DFT results

| Crystal | Symmetry | Functional | Remark | Highest optical phonon frequency at Γ [cm-1] |
|---|---|---|---|---|
| Ba₂ZrTaO₆ | Fm-3m, #225 | DFT-HSE06 | without LO-TO splitting | 766 |
| NaPbIrH₆ | P3m1, #156 | PET-OMAD-S (machine-learned potential) | without LO-TO splitting | 2029 |